An O atom (bonded to 1 In, 1 Ga and 1 Zn; to 1 In, 1 Ga and 2 Zn without the defect; 3.67 Å from the defect) at an O vacancy (charge +2; the missing O was bonded to 1 In, 1 Ga and 1 Zn; nearest metals In at 2.2 Å, Ga at 2.4 Å, Zn at 2.7 Å, Zn at 2.8 Å and In at 3.2 Å) in non-crystalline InGaZnO4 was studied in HSE06 on r2SCAN geometries (remark: such values missed their lab check; a learned potential made the glass), where its ¹⁷O C_Q equals 5.39 MHz.